Simulation summary

Calculations on the (11-20) surface plane of hexagonal HfAgZn (No. 187) (6.8 Å thick layer) with PET-MAD-S 1.6 (machine-learned potential) yield a surface energy of 1.68 J/m².

With vdW-DF3-opt2, we obtain for cobalt substituting for ruthenium (Co_Ru) in tetragonal ScRuAl5 (No. 123) (sublattice concentration 1/4) a density of states within about 0.4 eV of the Fermi level of 0.365 states/eV per atom.

Calculations on the (100) surface plane of tetragonal ordered Ga0.2Al0.8N (No. 82) (10.4 Å thick layer) with rSCAN (remark: doubtful: it includes the strain energy of another functional's geometry) yield a surface energy of 4.37 J/m².

Calculations on lutetium substituting for scandium (Lu_Sc) (8-fold site) in tetragonal Sc3PtNi2 (No. 123) (sublattice concentration 1/12) with mBEEF yield a density of states within about 0.4 eV of the Fermi level of 0.619 states/eV per atom.

With DFT (PBEsol), we obtain for the (110) surface of ThAu2In (Fm-3m) (7.5 Å film) (remark: doubtful) a density of states within about 0.2 eV of the Fermi level of 0.698 states/eV per atom.

Calculations on tetragonal Cs3CoCl5 (No. 140) with r2SCAN meta-GGA yield a largest spin moment on one atom of 2.541 μB. Measurements on it find an ordered moment of 3.2 μB (tetragonal, for Co, neutron diffraction).

Calculations on selenium substituting for molybdenum (Se_Mo) in cubic perovskite BaMoO3 (sublattice concentration 1/8) with HSE06 hybrid DFT (remark: doubtful: the cell's symmetry or starting geometry may have kept it from a lower structure) yield a substitution energy of 5.92 eV.

Calculations on gallium substituting for aluminum (Ga_Al) in tetragonal FeCu2Al4 (No. 139) (sublattice concentration 1/20) with r2SCAN meta-GGA yield a substitution energy of 0.29 eV.